DFT results

Calculations on Zn2Si2As3P in C2 with G0W0 from r²SCAN, with spin-orbit coupling where it matters, averaged at 300 K, over all directions yield a mean effective mass of conduction electrons from one-shot GW of 0.381 mₑ.

Calculations on Cd2SnSiAs4 in I-4 with G0W0 from r²SCAN, with spin-orbit coupling where it matters, averaged at 300 K, over all directions yield a mean effective mass of conduction electrons from one-shot GW of 0.0583 mₑ.